Calculated properties

Crystal	Case	Theory	Remark	Result
amorphous SiO2 with 4.1 OH per nm²	reaction O-H* + MoOF4 → O-MoOF3* + HF at a full inhibitor layer of (dimethylamino)trimethylsilane (bound by SiMe3(NMe2) + H* → SiC3H9* + C2H7N; 2.8 per nm²), 1.45 nm² cell	HSE06-D3(BJ)//r2SCAN+rVV10	not checked against measurements; an unconfirmed saddle; one patch of a glass that a learned potential made; the slab has a lower form	transition-state energy referenced to the reactants at infinite separation 1.17 eV; energy barrier with respect to the adsorbed state 1.71 eV; inhibitor-induced shift in transition-state energy (inhibited minus uninhibited surface, each at its best site) 1.68 eV
amorphous Si3N4 surface with 4.3 NH2 nm⁻² and 4.3 NH nm⁻²	reaction [C2H3O2]* + MoOF4 → F* + [C2H3O2]MoOF3 at a full inhibitor layer of acetic acid (bound by AcOH + NH2* → C2H3O2* + NH3; 4.3 per nm²), 1.16 nm² of surface per supercell	rev-vdW-DF2//r2SCAN+rVV10	not checked against measurements; a higher saddle may lie on the way; an unconfirmed saddle; its edge-sharing tetrahedra may be unusually reactive; one patch of a glass that a learned potential made; the slab has a lower form	transition-state energy referenced to the reactants at infinite separation 0.71 eV; energy barrier with respect to the adsorbed state 1.78 eV
Ru (0001), bare	reaction Ru(chd)(CO)3 → Ru(chd)(CO)2* + CO* (Ru(chd)(CO)3 = tricarbonyl(1,3-cyclohexadiene)ruthenium) at a full inhibitor layer of acetic acid (bound by AcOH → C2H3O2* + ½ H2; 7.6 per nm²), less one molecule per cell,, 1.57 nm² of surface per supercell	rev-vdW-DF2//r2SCAN+rVV10	not checked against measurements; from a constrained structure, not a true saddle; the inhibitors move aside, over an unknown barrier	transition-state energy referenced to the reactants at infinite separation 2.89 eV; energy barrier with respect to the adsorbed state 3.25 eV; inhibitor-induced shift in transition-state energy (inhibited minus uninhibited surface, each at its best site) 6.33 eV
W (110), bare	reaction MoCl5 → MoCl4* + Cl* at a full inhibitor layer of 1,2,4-triazole (bound by triazole → C2H3N3*; 2.7 per nm²), 1.48 nm² of surface per supercell	optB88-vdW//r2SCAN+rVV10	not checked against measurements; an unconfirmed saddle; the inhibitors move aside, over an unknown barrier	transition-state energy referenced to the reactants at infinite separation -3.01 eV; inhibitor-induced shift in transition-state energy (inhibited minus uninhibited surface, each at its best site) 2.98 eV